First-principles data

BaGeS3 (space group P21/c) was studied in r2SCAN+rVV10, where its volume per atom equals 27 Å3/atom.

Within r2SCAN with HSE06 band edges, Fe on Au's site in Au2O3 (space group Fdd2) (in equilibrium with the phases into which the crystal would decompose) is found to have a defect formation energy with E$_{F}$ halfway between the VBM and CBM of 1.19 eV.

The (01-12) surface of GdOF (space group R-3m) (ending in OF over Gd) was studied in r²SCAN, where its sphere-integrated magnetic moment of the topmost gadolinium atoms equals 6.83 μ_B.

Within HSE, a (10$\bar{1}$0) slab of strontium bismuth tantalum oxide SrBiTaO$_{6}$ (space group P$\bar{3}$1c, No. 163) (outermost layer Bi (out of BiTa), subsurface half a layer of O, half a layer of O, Ta (out of BiTa) and Sr$_{2}$O$_{4}$, from the bulk band edges) is found to have an ionization energy of 6.9 eV.

Within r2SCAN+rVV10 with HSE06 band edges, Sc vacancy in YSc2In3Se6 (space group C2/m) (in the growth that favours it most) is found to have a defect formation energy with E$_{F}$ halfway between the VBM and CBM of -0.62 eV.

Within r2SCAN with HSE06 band edges, a Si-on-Ga substitution in chalcopyrite CuGaS$_{2}$ (remark: further charges may be stable) is found to have an E(-1/+1) - E$_{VBM}$ of 2.12 eV and an E$_{CBM}$ - E(-1/+1) of 0.03 eV.

Within r2SCAN with HSE06 band edges, a Cl-on-O substitution in Zr$_{3}$O$_{3}$N$_{2}$ (space group Cm, No. 8) (2a position with (x, y, z) = (0.9, 0, 0.55)) is found to have an E(0/+1) - E$_{VBM}$ of 3.33 eV, an E$_{CBM}$ - E(0/+1) of 0.55 eV, an E(-1/0) - E$_{VBM}$ of 3.59 eV and an E$_{CBM}$ - E(-1/0) of 0.29 eV.

Within DD-RSH-CAM, a K-on-Ba substitution in Ba$_{2}$MgC$_{6}$O$_{6}$N$_{6}$ (space group R$\bar{3}$, No. 148) (remark: further charges may be stable) is found to have an E(-1/0) - E$_{VBM}$ of 1.36 eV and an E$_{CBM}$ - E(-1/0) of 6.00 eV.

Within r²SCAN, the neutral Mg vacancy in magnesium mercury sulfide MgHgS$_{2}$ (space group R3m, No. 160) (Mg-rich growth conditions) is found to have an E$_{f}$ of 5.4 eV.

A (101) slab of iron cobalt silicide Fe$_{3}$Co$_{4}$Si (space group I4/mmm, No. 139) (outermost layer half a layer of Co, subsurface Si) was studied in r²SCAN, where its work function equals 4.5 eV.

A N-on-C substitution neighboring a N-on-C substitution in 4H-SiC was studied in HSE (remark: N_C–N_C(+1) may not be converged), where its E(+1/+2) - E$_{VBM}$ equals 2.77 eV, its E$_{CBM}$ - E(+1/+2) equals 0.37 eV, its E(0/+1) - E$_{VBM}$ equals 2.88 eV and its E$_{CBM}$ - E(0/+1) equals 0.26 eV.

A (10$\bar{1}$0) slab of lanthanum palladium antimonide La$_{2}$PdSb$_{2}$ (space group P6$_{3}$mc, No. 186) (outermost layer Sb (out of La$_{2}$Sb), subsurface 2 La (out of La$_{2}$Sb) and Pd$_{2}$Sb$_{2}$) was studied in r2SCAN+rVV10, where its work function equals 3.9 eV.